Simulation summary

A Zn atom (bonded to 5 O at 2.00 to 2.24 Å) in indium zinc oxide (amorphous, 1 In per 5 Zn) (defect-free, quenched sample 4) was studied in HSE06 on r²SCAN geometries (remark: such values missed their lab check; a learned potential made the glass), where its quadrupole coupling C_Q of ⁶⁷Zn equals 10.1 MHz.
Within LAK on r²SCAN geometries, a Zn atom (bonded to 4 O; 2.50 Å from the defect) at interstitial H (charge -1; as a hydroxyl; nearest metals Zn at 2.2 Å, Zn at 2.4 Å, Zn at 2.5 Å, Zn at 2.5 Å and Zn at 2.6 Å) in indium zinc oxide (amorphous, 1 In per 3 Zn) (remark: such values missed their lab check; a learned potential made the glass; it may ionize in a larger cell; metals trap two of the electrons, and in HSE06 such forms are almost never as stable as charge +1; the sign means little, as η is near 1) is found to have a quadrupole coupling C_Q of ⁶⁷Zn of 18.0 MHz.
Within LAK on r²SCAN geometries, a Zn atom (bonded to 4 O; 2.60 Å from the defect) at interstitial H (charge -1; as a hydroxyl; nearest metals Zn at 2.3 Å, Zn at 2.5 Å, Zn at 2.5 Å, Zn at 2.6 Å and Ga at 2.9 Å) in non-crystalline In–Ga–Zn oxide with [In]:[Ga]:[Zn] = 1:1:4 (remark: such values missed their lab check; a learned potential made the glass; it may ionize in a larger cell; metals trap two of the electrons, and in HSE06 such forms are almost never as stable as charge +1; includes a lasting rearrangement of the glass) is found to have a quadrupole coupling C_Q of ⁶⁷Zn of -16.6 MHz.
Within r2SCAN, a Zn atom (bonded to 4 O; 2.53 Å from the defect) at interstitial H (charge +1; as a hydroxyl; nearest metals Zn at 2.2 Å, Zn at 2.5 Å, In at 2.6 Å, In at 2.6 Å and In at 2.8 Å) in indium zinc oxide (amorphous, 1 In per 2 Zn) (remark: such values missed their lab check; a learned potential made the glass) is found to have a quadrupole coupling C_Q of ⁶⁷Zn of -20.2 MHz and a field-gradient asymmetry η of 0.42.
A Zn atom (bonded to 4 O; 3.41 Å from the defect) at interstitial H (charge -1; as a hydroxyl; nearest metals Ga at 2.6 Å, Ga at 2.7 Å, In at 2.7 Å, In at 2.8 Å and In at 3.2 Å) in non-crystalline In–Ga–Zn oxide with [In]:[Ga]:[Zn] = 3:1:1 was studied in HSE06 on r²SCAN geometries (remark: such values missed their lab check; a learned potential made the glass; metals trap two of the electrons, and in HSE06 such forms are almost never as stable as charge +1), where its quadrupole coupling C_Q of ⁶⁷Zn equals 39.5 MHz.
Within LAK on r²SCAN geometries, a Zn atom (bonded to 4 O; 2.46 Å from the defect) at an O vacancy holding two H (charge +2; as one H on metal and a hydroxyl; the missing O was bonded to 3 In and 1 Zn; nearest metals In at 2.1 Å, In at 2.1 Å, Zn at 2.5 Å, In at 2.6 Å and Zn at 3.2 Å) in amorphous In-Ga-Zn oxide (In:Ga:Zn = 2:1:3) (remark: such values missed their lab check; a learned potential made the glass; the sign means little, as η is near 1) is found to have a quadrupole coupling C_Q of ⁶⁷Zn of 19.3 MHz.
A Zn atom (neighbours O at 1.92, 1.92 and 2.05 Å; H at 1.63 Å; nearest metal Zn at 2.60 Å; 1.63 Å from the defect) at an O vacancy with one H 3.9 Å away (charge -1; as H on metal; the missing O was bonded to 4 Zn; the metals nearest to the vacant site are Zn at 1.6 Å, Zn at 1.8 Å, Zn at 1.9 Å, Zn at 2.1 Å and Zn at 2.9 Å) in gallium zinc oxide (amorphous, 1 Ga per 2 Zn) was studied in LAK on r²SCAN geometries (remark: such values missed their lab check; a learned potential made the glass; it may ionize in a larger cell; metals trap two of the electrons, and in HSE06 such forms are almost never as stable as charge +1), where its quadrupole coupling C_Q of ⁶⁷Zn equals 32.4 MHz and its field-gradient asymmetry η equals 0.38.
A Zn atom (bonded to 5 O; 3.39 Å from the defect) at an O vacancy (charge +2; the missing O was bonded to 4 Zn; nearest metals Zn at 2.3 Å, Zn at 2.4 Å, Zn at 2.4 Å, Zn at 3.3 Å and Zn at 3.4 Å) in amorphous form of InGaZnO$_4$ was studied in HSE06 on r²SCAN geometries (remark: such values missed their lab check; a learned potential made the glass; the sign means little, as η is near 1), where its quadrupole coupling C_Q of ⁶⁷Zn equals -13.7 MHz.
Within r2SCAN, a Zn atom (bonded to 5 O at 1.91 to 2.29 Å) in non-crystalline In–Ga–Zn oxide with [In]:[Ga]:[Zn] = 1:4:1 (defect-free, quenched sample 3) (remark: such values missed their lab check; a learned potential made the glass) is found to have a quadrupole coupling C_Q of ⁶⁷Zn of 16.7 MHz and a field-gradient asymmetry η of 0.37.
A Zn atom (bonded to 4 O; 3.69 Å from the defect) at an O vacancy holding two H (charge 0; as two H on metals; the missing O was bonded to 2 Ga and 1 Zn; nearest metals Ga at 1.8 Å, Zn at 2.0 Å, Ga at 2.8 Å, Zn at 3.2 Å and Zn at 3.3 Å) in gallium zinc oxide (amorphous, 1 Ga per 5 Zn) was studied in HSE06 on r²SCAN geometries (remark: such values missed their lab check; a learned potential made the glass; includes a lasting rearrangement of the glass), where its quadrupole coupling C_Q of ⁶⁷Zn equals 26.3 MHz.
Within HSE06 on r²SCAN geometries, a Zn atom (bonded to 4 O; 3.06 Å from the defect) at interstitial H (charge -1; as a hydroxyl; nearest metals Zn at 2.4 Å, Zn at 2.5 Å, Zn at 2.8 Å, Zn at 2.8 Å and Zn at 2.8 Å) in indium zinc oxide (amorphous, 1 In per 1 Zn) (remark: such values missed their lab check; a learned potential made the glass; it may ionize in a larger cell; metals trap two of the electrons, and in HSE06 such forms are almost never as stable as charge +1) is found to have a quadrupole coupling C_Q of ⁶⁷Zn of -16.7 MHz.
A Zn atom (with a share of the trapped electrons; neighbours O at 1.98, 2.02 and 2.09 Å; nearest metal Ga at 2.37 Å; 3.27 Å from the defect) at interstitial H (charge -1; as a hydroxyl; nearest metals Ga at 2.4 Å, Ga at 2.4 Å, Ga at 2.6 Å, Ga at 2.9 Å and Ga at 3.0 Å) in amorphous Ga-Zn oxide (Ga:Zn = 2:1) was studied in HSE06 on r²SCAN geometries (remark: such values missed their lab check; a learned potential made the glass; metals trap two of the electrons; includes a lasting rearrangement of the glass), where its quadrupole coupling C_Q of ⁶⁷Zn equals -22.6 MHz and its field-gradient asymmetry η equals 0.57.